Formula	Space group	Case	Theory	Formation energy per atom [eV per atom]
NaPdSn₂F₁₁ (sodium palladium tin fluoride)	C2/m	-	r2SCAN meta-GGA	-2.49
strontium zinc tungstate	P2₁/c	-	r²SCANh	-2.70
olivine-type SnCa₂S₄	-	-	r²SCANh	-1.64
LiCaFeF₆ (lithium calcium iron fluoride)	P4₂nm	-	r2SCAN meta-GGA	-3.25
Lu₂NbO₆H	P-1	spin-paired calculation	r2SCAN meta-GGA	-3.16
Co-V-Sn compound Co₂VSn	Fm-3m	-	DFT (PBEsol)	-0.10
Na2Ac2V3O10	I4/mmm	-	r²SCAN+U	-2.89
manganese metagermanate	P2₁/c	-	r²SCAN+U	-1.92